Simulation summary

## platinum (space group Fm-3m), freestanding 1.26-nm-diameter nanowire oriented along the [110] direction, 23 atoms in one repeat length
r²SCAN on rescaled PBEsol geometries results
density of states at the Fermi level: 1.47 states/(eV atom)